First-principles data

Rb3TlTe2 (Ibam) by r2SCAN+rVV10 -> avg. Bader vol. (Rb) 32.1 Å^3, avg. Bader vol. (Tl) 36.2 Å^3, avg. Bader vol. (Te) 61.5 Å^3
LaScRu (P4/nmm) by r2SCAN meta-GGA -> Ru 4d electron count per atom (filled states) 7.5, occupied Ru 4d band centre relative to EF -2.14 eV
LaIrPH (P4/nmm) by r2SCAN meta-GGA -> mean imaginary part of the interband dielectric function from 800 to 2500 nm 17
alpha-MnTe (P63/mmc) by r2SCAN meta-GGA -> n-type DOS effective mass 3.8 mₑ, effective conduction band density of states (300 K) 1.9e+20 per cm³, CB1–CB2 separation within the CBM spin channel 0.77 eV, effective mass of a hole (m*h) 0.28 mₑ, mh* (DOS) 0.67 mₑ, NV (300 K) 1.4e+19 per cm³ [experimental value: hole mass 0.3 m_e (hexagonal, single crystal, 6e+18 carriers per cm³, 100 K, p-type, from thermopower and resistivity)]
NaPt3O4 (Pm-3n) by r2SCAN meta-GGA -> interband contribution to ε2 at 3 eV 6.0, interband contribution to ε2 at 5 eV 5.3
Sr2CuAu3Sn4 (P-4m2) by r2SCAN meta-GGA -> free-carrier plasma energy without interband screening 5.26 eV, minimum unscreened plasma energy over polarizations 4.72 eV, lowest plasmon energy 11.97 eV, LSPR quality factor −ε′/ε″ (λ = 633 nm) 0.32, solar absorptance at zero transmittance 39 %, luminous transmittance of a 10 nm thick film 36 %
RbAtBr2 (R-3m) by r2SCAN+rVV10 -> average Bader charge of Rb 0.86 e, average Bader charge of At 0.28 e, average Bader charge of Br -0.57 e
AcZrSbO6 (P-31c) by r2SCAN meta-GGA -> n-type DOS effective mass 0.67 mₑ, effective conduction band density of states (300 K) 1.4e+19 per cm³, energy difference between the first and second conduction bands 0.10 eV, effective mass of a hole (m*h) 4.3 mₑ, mh* (DOS) 6.3 mₑ, NV (300 K) 4e+20 per cm³
YZrFe2Ge2C (Cm) by r2SCAN meta-GGA -> elastic stiffness C46 -2.0 GPa
GdO2 (C2/m) by r2SCAN meta-GGA -> average spin moment per Gd atom including induced moments 7 Bohr magnetons
Au4In2SnSb (Fmmm), antimony-121 Mössbauer spectra by r2SCAN meta-GGA -> isomer shift (IS) at the Sb site relative to InSb -1.74 mm/s, Sb Mössbauer quadrupole coupling constant e²qQ -1.08 mm/s, Sb-site Vzz 2.47 ×10²¹ V/m², asymmetry parameter of the electric field gradient at Sb 0.64
In2HfI6 (R-3) by r2SCAN+rVV10 -> valence-band separation Ev1 − Ev2 0.35 eV